calcium tungsten oxide CaW₂O₆ (Pmn2₁), (100) surface, terminated by a half layer of CaO₂, with 2 O beneath
functional: DFT (r2SCAN)
surface formation energy: 1.30 J/m^2

Ca3WO6 (R-3), (21-34) surface, ending in Ca over CaO3
functional: DFT (r2SCAN)
surface formation energy: 1.05 J/m^2

(100)-oriented scandium chromite surface (Pnma), terminated by 2 O, with ScO beneath
functional: r²SCAN+U
surface formation energy: 1.91 J/m^2

platinum antimonide Pt₃Sb (I4/mmm), (112) surface, terminated by a half layer of Pt, with Pt beneath
functional: DFT (r2SCAN)
surface formation energy: 1.13 J/m^2

lanthanum aluminum germanide La₃Al₄Ge₆ (P3̄m1), (101̄3) surface, Al-terminated, with Al and LaGe₂ beneath
functional: DFT (r2SCAN)
surface formation energy: 0.67 J/m^2

zirconium iron silicide ZrFe₂Si₂ (I4/mmm), (103) surface, Fe-terminated, with Si beneath
functional: DFT (r2SCAN)
surface formation energy: 1.78 J/m^2

(101̄)-oriented C₂OTi₃ surface (C2/m), C2OTi3-terminated, with C2OTi3 beneath
functional: DFT (r2SCAN)
surface formation energy: 1.69 J/m^2

Pd2TiIn (Fm-3m), (110) surface, ending in Pd2TiIn over Pd2TiIn
functional: DFT (r2SCAN)
surface formation energy: 1.41 J/m^2

vanadium chromium silicide V₅CrSi₂ (P4̄m2), (110) surface, terminated by a half layer of Si, with 2 V beneath
functional: DFT (r2SCAN)
surface formation energy: 2.72 J/m^2

(314̄2)-oriented B₆GaO₁₈ScSr₆ surface (R3̄), terminated by 2 O, with Sr₂B₃O₄ beneath
functional: DFT (r2SCAN)
surface formation energy: 1.17 J/m^2

(110)-oriented full-Heusler HfNi₂Sn surface (Fm3̄m), HfNi2Sn-terminated, with HfNi2Sn beneath
functional: DFT (r2SCAN)
surface formation energy: 1.61 J/m^2

Mg3Pt (P63/mmc), (10-10) surface, ending in half a plane of Mg over Mg2Pt
functional: DFT (r2SCAN)
surface formation energy: 1.00 J/m^2

(010)-oriented lanthanum(III) tungstate surface (C2/c), terminated by 4 O, with 2 O beneath
functional: DFT (r2SCAN)
surface formation energy: 0.48 J/m^2

(011̄5)-oriented 3R delafossite CuO₂Y surface, terminated by a half layer of YO₂, with Cu beneath
functional: DFT (r2SCAN)
surface formation energy: 1.18 J/m^2

(010)-oriented simmonsite AlF₆LiNa₂ surface, F-terminated, with F beneath
functional: DFT (r2SCAN)
surface formation energy: 0.63 J/m^2

lanthanum aluminum oxide LaAl₃O₆ (C2/c), (110) surface, terminated by 2 O, with Al beneath
functional: DFT (r2SCAN)
surface formation energy: 1.16 J/m^2

(100)-oriented half-Heusler PtSnTh surface, terminated by a half layer of Pt, with ThSn beneath
functional: DFT (r2SCAN)
surface formation energy: 1.27 J/m^2

(001)-oriented AsCuGa₂Se₂ surface (I4̄m2), terminated by a half layer of Cu, with Se beneath
functional: DFT (r2SCAN)
surface formation energy: 0.35 J/m^2

(010)-oriented beta-NaFeO2-type magnesium tin nitride surface, MgSnN₂-terminated, with MgSnN₂, pattern: 2 of 2 that end so beneath
functional: DFT (r2SCAN)
surface formation energy: 1.80 J/m^2

(101̄)-oriented As₃Ca₆P surface (P2₁/c), terminated by 2 Ca, with Ca beneath
functional: r²SCAN+rVV10
surface formation energy: 0.81 J/m^2

(111)-oriented C15 Cr₂Nb surface (Fd3̄m), terminated by a half layer of Cr, with Nb beneath
functional: DFT (r2SCAN)
surface formation energy: 3.40 J/m^2

(130)-oriented GeN₂Zr₄ surface (Cmcm), Ge-terminated, with Zr beneath
functional: DFT (r2SCAN)
surface formation energy: 1.51 J/m^2

strontium calcium oxide Sr₄CaO₅ (I4/m), (001) surface, Sr₄CaO₅-terminated, with Sr₄CaO₅ beneath
functional: DFT (r2SCAN)
surface formation energy: 0.63 J/m^2

(100)-oriented AsGeLa₄Se₂ surface (P2/m), terminated by a half layer of Se, with 2 La beneath
functional: r²SCAN+rVV10
surface formation energy: 1.17 J/m^2

(010)-oriented intermetallic BaPdSn surface (P2₁/c), BaSn-terminated, with Pd beneath
functional: DFT (r2SCAN)
surface formation energy: 0.88 J/m^2

Sc2ZrN (Immm), (101) surface, ending in Sc over ZrN
functional: DFT (r2SCAN)
surface formation energy: 1.77 J/m^2

(110)-oriented A15 SnZr₃ surface, terminated by a half layer of Sn, with Zr beneath
functional: DFT (r2SCAN)
surface formation energy: 1.68 J/m^2

HfPdGe (P21/m), (001) surface, ending in Pd over Ge and Hf
functional: DFT (r2SCAN)
surface formation energy: 1.89 J/m^2

(101̄0)-oriented niobium tin carbide MAX phase surface (P6₃/mmc), terminated by Sn (out of Nb₂Sn), with 2 Nb (out of Nb₂Sn) and 2 C beneath
functional: DFT (r2SCAN)
surface formation energy: 1.65 J/m^2

(201)-oriented intermetallic La₂Rh₂In surface (P4/mbm), Rh-terminated, with La beneath
functional: DFT (r2SCAN)
surface formation energy: 0.88 J/m^2

(011)-oriented strontium selenite surface (Pnma), O-terminated, with Sr beneath
functional: DFT (r2SCAN)
surface formation energy: 0.35 J/m^2

Zr2Co3Ir (R-3m), (10-11) surface, ending in half a plane of Co over Zr
functional: DFT (r2SCAN)
surface formation energy: 2.49 J/m^2